Calculated properties

clean (110) facet of NiAl, ordered monolayer of the alcohol C8H18O (R-OH → RO* + ½ H2, R = octyl) by BEEF-vdW on rev-vdW-DF2 geometries (remark: this kind of calculation missed its lab check) => most favorable packing density by energy per molecule (3.46 or 4.33) 4.33 molecules/nm²
hexagonal La2O3 (P-3m1), Sn on La's site, net spin 0 μB at charge +1 and 1 μB at charge 0, in a metastable form at charge +1 by HSE06 hybrid DFT (remark: one charge is never the lowest (negative U)) => (1+/0) CTL above the VBM 2.83 eV, (1+/0) CTL below the CBM 2.40 eV
gaseous Mn(OAc)2, name: bis(acetato)manganese by binary-encounter-Bethe (BEB) theory on G0W0 levels//ωB97X-D3(BJ) (remark: not checked against measurements) => peak total electron-impact ionisation cross-section 18.9 Å², electron energy at the peak of the ionisation cross section 92 eV
baddeleyite-type hafnium(IV) oxide, calcium–tungsten complex (Ca_Hf–W_Hf), charge -1, spin 1/2, about C1 symmetry, nucleus: O with 1 W at 2.14 Å and 3 Hf at 2.16 to 2.26 Å, 2.14 Å from the atom with the most spin by r2SCAN on HSE06 geometries => oxygen-17 quadrupole coupling constant (QCC) -2.02 MHz, Voronoi spin population of the atom 0.031 electrons
Ca-doped Σ3(110) twist grain boundary in bcc molybdenum, most stable site, one solute atom per 0.84 nm² by r2SCAN meta-GGA => solute-to-nearest-Mo distance for the Ca solute 2.73 angstrom, Ca solute charge from Bader analysis 1.06 e, Voronoi volume of the Ca solute 17.3 Å3
cubic diindium trioxide, carbon–tungsten complex (C_O–W_In), charge +1, on the In site with 6 O at 2.13 to 2.23 Å by r2SCAN meta-GGA => Bader charge of one O atom 2.2 Å from the defect center -1.24 e, Bader charge of one O atom 2.3 Å from the defect center -1.23 e, O Bader charge (mean of 2 atoms, 2.4 Å from defect centre) -1.27 e, Bader charge of one In atom 2.7 Å from the defect center 1.86 e, Bader charge of one In atom 2.9 Å from the defect center 1.85 e, Bader charge of one In atom 3.0 Å from the defect center 1.84 e
otherwise H-terminated Si(110), band of the Ge-H stretch of GeH bonded to Ge and two Si (one mode per cell) at the reacting site before the step Br* + H* → HBr(g) (at two bonded surface atoms (Ge-Br and Ge-H)), 1.3 nm² cell by r2SCAN+rVV10 (remark: not checked against measurements) => infrared intensity I⊥ (per cell, field perpendicular to the surface plane) 11 km/mol
vitreous La2Si2O7, one triplet O2 molecule, at one cell's lowest site, centred 1.63 Å from the nearest atom of the undisturbed glass, closest contact O to O 2.64 Å by r2SCAN+rVV10 (remark: not checked against measurements; a learned potential made the glass; bonds of the glass change; the search can miss sites where the gas takes an electron or reacts) => incorporation energy E_inc (free-gas reference, negative means bound) 0.45 eV, change in zero-point energy on dissolution 0.04 eV
aqueous cleavage of the Si-O bond of Si(OH)3-OGe(OH)3 (a cluster model of SiGe's oxide) by HF2⁻ with NH4⁺, 3 further explicit waters, etchant at 1 mol/L, its parts already together, associative path by ωB97M-V/SMD//B3LYP-D4 (remark: this method missed its lab check) => electronic energy of the exit-channel complex relative to the separated-reactant asymptote -87.2 kJ mol⁻¹
single H trapped at an O vacancy in amorphous In–Sn–O with an In:Sn cation ratio of 9:1, mean over sites by r2SCAN meta-GGA (remark: a learned potential made the glass; not checked against measurements) => H incorporation energy per atom in the vacancy, referenced to H2 gas, charge 0 when empty and +1 when filled, Fermi level at the CBM (negative is favorable) -0.91 eV, H incorporation energy per atom in the vacancy, referenced to H2 gas, charge +2 when empty and +1 when filled, Fermi level at the CBM (negative is favorable) 0.33 eV
Ge–Ge bond-breaking reaction of N(CH3)4⁺/OH⁻ with GeH2(OH)-GeH3, a cluster model for germanium, in water, 3 further explicit waters, etchant at 1 mol/L, its parts already together, associative path by PBE0-D3(BJ)/SMD//B3LYP-D4 (remark: this method missed its lab check) => G(reactant complex) − G(separated reactants) at 25 °C 2.1 kJ mol⁻¹, G(TS1) − G(separated reactants) for Ge–O bond formation with H transfer at 25 °C 34.8 kJ mol⁻¹, G_rel of the 1st intermediate (adduct, T = 25 °C, referenced to separated reactants) 24.7 kJ mol⁻¹, free energy of the Ge–Ge cleavage transition state TS2 at 25 °C relative to the reactants at infinite separation 63.2 kJ mol⁻¹, free energy of intermediate 2, with the bond cleaved and a new group on the centre, relative to the isolated reactants at 25 °C 49.7 kJ mol⁻¹, free energy of the third activated complex (H transfer) relative to the sum of the individual reactant free energies at 25 °C 66.9 kJ mol⁻¹
amorphous In-Zn oxide (In:Zn = 1:1), O atom (neighbours Zn at 1.88 Å (which has 4 O), In at 2.01 Å (4 O), In at 2.15 Å (6 O); 2.73 Å from the defect) at an O vacancy holding two H (charge 0; as two H on metals; the missing O was bonded to 3 In and 1 Zn; nearest metals Zn at 1.9 Å, In at 2.1 Å, In at 2.2 Å, In at 2.8 Å and In at 3.0 Å) by r2SCAN ΔSCF (remark: not checked against measurements; a learned potential made the glass) => XPS chemical shift ΔEb of the O 1s level relative to its mean in the defect-free film -0.01 eV